First-principles data

Crystal	Space group	Case	Method	Result
BaCuNiGa	R3m	on the lattice of BaIrNiGa	r2SCAN	bulk resistivity × MFP, basal plane 10.46 10⁻¹⁶ Ω m²; ρλ along the c-axis 27.50 10⁻¹⁶ Ω m²
Au	-	uniaxial [001] strain of +3%, laterally clamped	OFR2	bulk resistivity × MFP, basal plane 8.596 10⁻¹⁶ Ω m²; ρλ along the c-axis 8.479 10⁻¹⁶ Ω m²; ΔE vs. the undeformed cell 7.214 meV per atom; uniaxial tensile stress (negative in compression) 4.775 GPa
Hf2Zr3Rh	R-3m	-	PBEsol	bulk resistivity × MFP, basal plane 15.69 10⁻¹⁶ Ω m²; ρλ along the c-axis 10.05 10⁻¹⁶ Ω m²; ν<sub>VRH</sub> 0.323; longitudinal acoustic velocity (polycrystalline average) 4.371 km/s; aggregate shear-wave velocity V<sub>S</sub> 2.235 km/s; θ<sub>D</sub>^el 271.8 K
hexagonal CaAuSi	P-6m2	-	r2SCAN	bulk resistivity × MFP, basal plane 16.54 10⁻¹⁶ Ω m²; ρλ along the c-axis 11.05 10⁻¹⁶ Ω m²
tetragonal NbSn<sub>2</sub>	I4/mmm	-	PBEsol	bulk resistivity × MFP, basal plane 15.19 10⁻¹⁶ Ω m²; ρλ along the c-axis 22.93 10⁻¹⁶ Ω m²
tetragonal NbZn<sub>2</sub>Mg	P4/mmm	lattice fixed to that of NbZn<sub>2</sub>Al	PBEsol	bulk resistivity × MFP, basal plane 13.12 10⁻¹⁶ Ω m²; ρλ along the c-axis 19.07 10⁻¹⁶ Ω m²
tetragonal Ti<sub>2</sub>LiSb<sub>3</sub>	P-4m2	-	PBEsol	bulk resistivity × MFP, basal plane 18.83 10⁻¹⁶ Ω m²; ρλ along the c-axis 24.16 10⁻¹⁶ Ω m²; ν<sub>VRH</sub> 0.273; longitudinal acoustic velocity (polycrystalline average) 4.726 km/s; aggregate shear-wave velocity V<sub>S</sub> 2.642 km/s; θ<sub>D</sub>^el 324.4 K
tetragonal La<sub>2</sub>CdCu	P4/mmm	-	r2SCAN	bulk resistivity × MFP, basal plane 14.29 10⁻¹⁶ Ω m²; ρλ along the c-axis 15.61 10⁻¹⁶ Ω m²
tetragonal BaScZn	P4/mmm	-	PBEsol	bulk resistivity × MFP, basal plane 12.05 10⁻¹⁶ Ω m²; ρλ along the c-axis 21.66 10⁻¹⁶ Ω m²; ν<sub>VRH</sub> 0.242; longitudinal acoustic velocity (polycrystalline average) 3.408 km/s; aggregate shear-wave velocity V<sub>S</sub> 1.988 km/s; θ<sub>D</sub>^el 216.9 K
rhombohedral AuNiTe<sub>2</sub>	R-3m	lattice fixed to that of AgNiTe<sub>2</sub>	r2SCAN	bulk resistivity × MFP, basal plane 8.525 10⁻¹⁶ Ω m²; ρλ along the c-axis 11.57 10⁻¹⁶ Ω m²
hexagonal TiCoSi	P6<sub>3</sub>mc	-	PBEsol	bulk resistivity × MFP, basal plane 12.80 10⁻¹⁶ Ω m²; ρλ along the c-axis 10.32 10⁻¹⁶ Ω m²; ν<sub>VRH</sub> 0.302; longitudinal acoustic velocity (polycrystalline average) 7.114 km/s; aggregate shear-wave velocity V<sub>S</sub> 3.790 km/s; θ<sub>D</sub>^el 538.1 K
tetragonal YHfZr<sub>2</sub>	P4/mmm	-	r2SCAN	bulk resistivity × MFP, basal plane 7.515 10⁻¹⁶ Ω m²; ρλ along the c-axis 8.431 10⁻¹⁶ Ω m²